Calculated properties

Compound; Case; Functional; Remark; Thermochemical threshold energy at 0 K [eV]
gas-phase electron-impact dissociative ionization SeH(SiH3) + e⁻ → SiH3⁺ + SeH + 2e⁻; -; CCSD(T)//ωB97X-D3(BJ); not checked against measurements; 11.28
gas-phase dipolar dissociation e⁻ + BaBr → Ba⁺ + Br⁻ + e⁻; -; CCSD(T)//ωB97X-D3(BJ); not checked against measurements; 5.85
gas-phase dissociative electron attachment e⁻ + CuCp(PF3) → Cu(PF3)⁻ + Cp; -; B2GP-PLYP-D3(BJ)//ωB97X-D3(BJ); not checked against measurements; 2.81
gas-phase dissociative ionization e⁻ + BCl3(py) → BCl2(py) + Cl⁺ + 2 e⁻; py: pyridine; B2GP-PLYP-D3(BJ)//ωB97X-D3(BJ); not checked against measurements; 16.67
gas-phase electron–MoF2Cl2 collision process yielding the MoFCl2⁺ fragment ion, a neutral F atom and 2 free electrons; -; PBE0-D3(BJ)//ωB97X-D3(BJ); not checked against measurements; 13.61
the gas-phase ion-pair formation e⁻ + styrene → C8H7⁺ (SMILES [CH]=Cc1ccccc1) (rearranged) + H⁻ + e⁻; -; ωB97M-V//ωB97X-D3(BJ); not checked against measurements; 10.22
gas-phase ion-pair formation e⁻ + dmp → (CH3)2NCH2CHCH2⁺ + H⁻ + e⁻; parent molecule: 3-dimethylaminopropyl radical; ωB97M-V//ωB97X-D3(BJ); not checked against measurements; 8.30
the gas-phase ion-pair formation e⁻ + GaMeF2 → GaMeF⁺ + F⁻ + e⁻; -; ωB97M-V//ωB97X-D3(BJ); not checked against measurements; 9.39